Calculated properties

Task: estimate the LAK ΔSCF on r2SCAN geometries result for a Zn atom (neighbours O at 1.99, 2.01 and 2.01 Å; H at 1.65 Å; nearest metal Zn at 2.80 Å; 1.65 Å from the defect) at interstitial H (charge -1; as H on metal; nearest metals Zn at 1.7 Å, In at 2.0 Å, Ga at 2.4 Å, Zn at 3.0 Å and Ga at 3.1 Å) in non-crystalline InGaZnO₄ formed by cooling at 3 kelvin per picosecond (remark: not checked against measurements; a learned potential made the glass; usually not the lowest form at this charge; without the cell's charged background, about 0.2 eV higher per unit of positive charge).
Answer: Zn 2p core-level binding energy shift relative to the Zn average in the defect-free film -0.24 eV